We ran PBEsol on HSE06 geometries on Si on Al's site next to Ti on Al's site in wurtzite AlN [P63mc] (charge +1, spin 1/2, about C1 symmetry, nucleus: Al with 4 N at 1.87 to 1.95 Å, 3.17 Å from the atom with the most spin) (remark: the isotropic part lacks core polarization) and found that its isotropic ²⁷Al HFCC is 16.2 MHz and its ²⁷Al dipolar hyperfine coupling b (A∥ = a_iso + 2b) is 1.37 MHz.
We ran r2SCAN on HSE06 geometries on a Be–Mg defect pair (BeC–MgC) in cubic diamond (C) (charge +1, spin 1/2, about Cs symmetry, nucleus: Mg with 1 Be at 1.91 Å and 8 C at 2.02 to 2.58 Å, part of the defect, 2.02 Å from the atom with the most spin) (remark: the isotropic part lacks core polarization) and found that its ²⁵Mg isotropic hyperfine coupling constant is 6.55 MHz and its ²⁵Mg axial hyperfine parameter b (A∥ = a + 2b) is 2.25 MHz.
When an ordered monolayer of the carboxylic acid C13H10O2 (R-COOH → RCOO* + ½ H2, R = biphenyl-4-yl) on pristine Au(111) (3.43 molecules/nm², 1 per cell) is calculated with r2SCAN+rVV10 on rev-vdW-DF2 geometries (remark: this kind of calculation missed its lab check; such changes were mostly too negative; without the herringbone reconstruction), the ΔΦ is -0.53 eV.
When a vacuum-separated HfO2 (001) slab containing 6 cation planes and constructed from the non-centrosymmetric orthorhombic structure (space group Pca2_1) (polar axis: c, cell area: 26 Å², H2O uptake: 4 per face per cell, face labels: as-cut polarization) is calculated with r2SCAN+rVV10 (remark: not checked against measurements; the film left that phase as it relaxed, and what it became depends on the search; some molecules are loosely bound and turn easily; sensitive to the arrangement of H), the vacuum level offset ΔE_vac (positive polar face minus negative polar face) is -1.54 eV.
When Zn-site Hf near the a-HfO2/a-InGaZn4O7 interface (at a depth of 7.0 Å in amorphous InGaZn4O7 from interface 1, 4-fold coordinated by O) is calculated with hybrid DFT (HSE06) (remark: one site in one model; shallow levels aren't counted), the q for E_VBM ≤ EF ≤ E_CBM in a-InGaZn4O7 is 2 e.
When Co at a substitutional site (CoGe) in diamond-cubic Ge (charge 0, 1 unpaired e⁻, defect conc. 1E20/cm³) is calculated with PBEsol (partly with r2SCAN force constants) + T-matrix and Boltzmann transport (remark: the same calculation in r2SCAN missed its lab check; leaves out scattering by the defect's spin or reorientation; from a small supercell, whose images affect the defect strongly; the host's gap nearly or wholly closes in this functional; sensitive to a small gap between the defect's levels), the mean phonon-defect scattering rate τ⁻¹ at a frequency of 0.5 THz is 0.18 ns⁻¹, the mean phonon-defect scattering rate τ⁻¹ at a frequency of 1 THz is 3.9 ns⁻¹, the mean phonon-defect scattering rate τ⁻¹ at a frequency of 1.5 THz is 60 ns⁻¹, the mean phonon-defect scattering rate τ⁻¹ at a frequency of 2 THz is 65 ns⁻¹, the mean phonon-defect scattering rate τ⁻¹ at a frequency of 3 THz is 71 ns⁻¹ and the mean phonon-defect scattering rate τ⁻¹ at a frequency of 4 THz is 7.0 ns⁻¹.
When the band of the symmetric Si-C stretch of CH3 bonded to Si (mixed with the symmetric Si-O stretch of O bonded to two Si; one mode per cell) at the reacting site before the step O-SiMe3* + ZrCl4 → O-ZrCl3* + SiMe3Cl (earlier: SiMe3(NMe2) binds at O-H and loses NMe2 as HNMe2) on α-cristobalite SiO2(101) with 4.9 single silanols per nm² (1.6 nm² cell) is calculated with rev-vdW-DF2 (remark: not checked against measurements; less sure, as it couples to atoms that were held), the infrared band strength per cell for out-of-plane polarisation is 4.5 km/mol.
When interstitial H near the monoclinic ZrO2(001)/amorphous SiO2 interface (host a-SiO2, depth from interface 1: 1.5 Å, bonded neighbors: 1 O at q = +1, 1 Si at q = -1) is calculated with hybrid DFT (HSE06) (remark: one site in one model; includes a wider rearrangement of the stack; not converged with the cell's size; its depth differs with its charge; this method missed its lab check; includes rebonding), the configuration-coordinate difference ΔQ between the +1 and -1 charge states is 24.3 amu^½ Å.
We ran rev-vdW-DF2 on the ALD surface step HI* + F* → HF* + I* on Mo(110) with 10.7 nm⁻² of preadsorbed F (surface cell area 1.12 nm²) (remark: this method missed its lab check on clean surfaces' barriers; the layer has a lower arrangement that the search missed) and found that its change in transition-state energy from the clean surface, with both energies relative to the gas is 0.72 eV.
When the O atom (of those within 4 Å) whose 1s level changes most at an O vacancy (charge +2) in In-Zn-O in the amorphous phase (In:Zn at. ratio 1:2) is calculated with LAK with a full core hole on r2SCAN geometries (remark: such values missed their lab check; a learned potential made the glass; some sites aren't minima in HSE06; some sites include a lasting rearrangement of the glass), the mean O K-edge absorption onset over 31 sites (cross-section threshold 0.25 Mb, 1 eV broadening, calibrated to the measured ZnO peak) is 531.37 eV, the lowest O K-edge XAS onset energy among 31 sites (at a cross section of 0.25 Mb, broadened by 1 eV, aligned to the experimental ZnO peak) is 530.11 eV, the upper end of the range of oxygen K-edge onsets across 31 sites (defined at 0.25 Mb, 1 eV spectral broadening, energy axis calibrated with the measured ZnO peak) is 532.06 eV, the 1σ dispersion in the onset position of the oxygen K absorption edge over 31 sites is 0.40 eV, the mean O K-edge leading-edge position at 0.25 Mb for the 3 sites with 2 In and 1 Zn in the first coordination shell (1 eV broadening, calibrated to the experimental ZnO peak position) is 531.20 eV and the mean O K-edge leading-edge position at 0.25 Mb for the 8 sites with 2 In and 2 Zn in the first coordination shell (1 eV broadening, calibrated to the experimental ZnO peak position) is 531.50 eV.
When an ordered monolayer of the phosphonic acid C8H19O3P (R-PO(OH)2 → RPO3H* + ½ H2, R = octyl) on bare Ni(111) (3.85 molecules per nm², 1 per cell) is calculated with r2SCAN+rVV10 on rev-vdW-DF2 geometries (remark: this kind of calculation missed its lab check; such changes were mostly too negative), the ΔΦ is -1.09 eV.
When an In atom (bonded to 6 O; 3.44 Å from the defect) at an O vacancy with one H 6.8 Å away (charge +1; as H on metal; the missing O was bonded to 2 In, 1 Ga and 1 Zn; the metals nearest to the vacant site are Zn at 1.9 Å, In at 1.9 Å, Ga at 2.3 Å, In at 2.5 Å and In at 3.4 Å) in amorphous 3:2:1 indium-gallium-zinc oxide is calculated with DFT (r2SCAN) (remark: not checked against measurements; a learned potential made the glass; includes a lasting rearrangement of the glass; without the cell's charged background, about 0.2 eV higher per unit of positive charge; with the core hole its sign may differ), the initial-state In 1s core-level binding energy shift relative to the In average in the defect-free film is 0.01 eV and the In 1s binding energy shift without final-state effects, relative to the same atom in the absence of the defect is -0.05 eV.
We ran B3LYP-D4/C-PCM on the first transition state in the aqueous cleavage of the Ge-H bond of GeH2(SiH3)-H (a cluster model of SiGe) by NH2O⁻ (3 further explicit waters, etchant at 1 mol/L, associative path; at this point: Ge-O forms) and found that its internuclear distance of the scissile Ge–H bond to the leaving group is 1.596 Å, its magnitude of the imaginary frequency ν‡ is 48 cm^-1, its length of the forming Ge–O bond is 2.536 Å and its ∠(incoming group···central atom–leaving group) is 178 degrees.
When a C atom (in C2H5O; bonded to 3 H and C) of reacted EtOH (split into C2H5O (on Ta) and H (on Ta)) on bare θ-TaN(0001), ending in Ta (coverage 1.12 per nm²) is calculated with r2SCAN ΔSCF on r2SCAN+rVV10 geometries (remark: its lab check passed, but had no case like this; the surface is metastable, as it has a lower form; other products may be lower), the C 1s BE (vs. EF, one-point calibration to experiment) is 284.92 eV.
When an N atom (bonded to 5 Ta at 2.07 to 2.34 Å; 2.3 Å from the defect's centre; 4.0 Å into the electrode from the electrode's other outer plane) at interstitial O (3.3 Å into the electrode from the electrode's outer plane) in a stack of sandwich of non-crystalline Al2O3 between TaN(001) slabs (oxygen content raised by 4.8 atoms per nm²) is calculated with LAK ΔSCF on r2SCAN geometries (remark: atoms' shifts narrowly missed their lab check; one small model of the interface; the stack has a lower, rebuilt form; includes a wider rearrangement of the stack), the change in the same atom's N 1s binding energy on introducing the defect is -1.12 eV.
When an Au substitutional on Hf (AuHf) in HfZrO4 [Pc] (net spin moment: 0 μB for charge -1, 1 μB for charge -2) is calculated with DFT (r2SCAN) (remark: the host also self-traps holes; such barriers missed their lab check, and real ones can be far lower), the ΔEb for hole capture, q = -2 (classical, from potential energy curves along the configuration coordinate) is 0.47 eV and the Marcus hole-capture barrier, q = -2 is 0.31 eV.